Calculated properties

[GGA-PBEsol] Fe₂Ba₂OSe₂Br₂ [No. 139]: average volume per atom = 22.2 A^3/atom
[r²SCAN] ZnTi₅Si₂ [No. 139]: average volume per atom = 15.2 A^3/atom